Crystal	Space group	Case	Method	Calculated energy band gap [eV]
Pt3S2Se4	C2/m, no. 12	under biaxial strain of -2.4% in the (001) plane, other dimensions fixed	PBE0	0.64